At the HSE06 level, a S dopant on a C site paired with a S dopant on a C site (S$_{\mathrm{C}}$–S$_{\mathrm{C}}$) in 4H-SiC (4H polytype, charge +1, spin 1/2, on the hexagonal site of C and the quasi-cubic site of C, about Cs symmetry, nucleus: Si with 4 C at 1.88 to 1.89 Å, 2.71 Å from the atom with the most spin) (remark: the isotropic part lacks core polarization) shows a smallest-magnitude principal value of the ²⁹Si hyperfine tensor of 3.10 MHz, an intermediate-magnitude principal value of the ²⁹Si hyperfine tensor of 8.01 MHz and a largest-magnitude principal component of A(²⁹Si) of 8.02 MHz. At the HSE06 level, Os on Si's site in β-Si3N4 (space group P63/m) (charge +1, spin 1/2, about Cs symmetry, nucleus: Si with 4 N at 1.73 to 1.75 Å, 3.26 Å from the atom with the most spin, mean of 2 alike) (remark: the isotropic part lacks core polarization) shows a smallest-magnitude principal value of the ²⁹Si hyperfine tensor of -20.2 MHz, an intermediate-magnitude principal value of the ²⁹Si hyperfine tensor of -20.4 MHz and a largest-magnitude principal component of A(²⁹Si) of -26.6 MHz. At the HSE06 level, substitutional Pt paired with substitutional Sb (Pt$_{\mathrm{Si}}$–Sb$_{\mathrm{Si}}$) in Si (charge 0, spin 1/2, about Cs symmetry, nucleus: Si with 4 Si at 2.35 to 2.37 Å, 3.85 Å from the atom with the most spin, mean of 2 alike) (remark: the isotropic part lacks core polarization) shows a smallest-magnitude principal value of the ²⁹Si hyperfine tensor of -32.7 MHz, an intermediate-magnitude principal value of the ²⁹Si hyperfine tensor of -34.2 MHz and a largest-magnitude principal component of A(²⁹Si) of -48.2 MHz. At the HSE06 level, a S dopant on an O site paired with Cu at an interstitial site (S$_{\mathrm{O}}$–Cu$_{\mathrm{i}}$) in alpha-quartz SiO$_{2}$ (space group P3$_{2}$21, #154) (charge 0, spin 1/2, about C1 symmetry, nucleus: Si with 3 O at 1.63 to 1.66 Å, 1 Cu at 2.26 Å and 1 S at 2.42 Å, 2.26 Å from the atom with the most spin) (remark: this charge is never the stable one; the isotropic part lacks core polarization) shows a smallest-magnitude principal value of the ²⁹Si hyperfine tensor of -389 MHz, an intermediate-magnitude principal value of the ²⁹Si hyperfine tensor of -394 MHz and a largest-magnitude principal component of A(²⁹Si) of -459 MHz. According to HSE06, O on P's site next to Si on Ga's site in zinc-blende GaP (space group F-43m) (charge +1, spin 1/2, about Cs symmetry, nucleus: Si with 1 O at 1.64 Å and 3 P at 2.27 to 2.34 Å, part of the defect, 3.9 Å from the atom with the most spin) (remark: this charge is never the stable one; the isotropic part lacks core polarization) has a smallest-magnitude principal value of the ²⁹Si hyperfine tensor of -8.82 MHz, an intermediate-magnitude principal value of the ²⁹Si hyperfine tensor of -8.99 MHz and a largest-magnitude principal component of A(²⁹Si) of -16.0 MHz. At the HSE06 level, S on O's site next to Si on Hf's site in monoclinic HfO2 (space group P21/c) (charge +1, spin 1/2, on the O site with 4 Hf at a mean 2.20 Å, about C1 symmetry, nucleus: Si with 4 O at 1.66 to 1.83 Å and 1 S at 2.18 Å, part of the defect, 2.18 Å from the atom with the most spin) (remark: this charge is never the stable one; the isotropic part lacks core polarization) shows a smallest-magnitude principal value of the ²⁹Si hyperfine tensor of 7.18 MHz, an intermediate-magnitude principal value of the ²⁹Si hyperfine tensor of 7.93 MHz and a largest-magnitude principal component of A(²⁹Si) of 8.88 MHz.